AlLuO3 [P2_1/m] was studied in DFT-r2SCAN, where its ⟨d⟩ from the Al site to its 5 NNs equals 1.849 Å.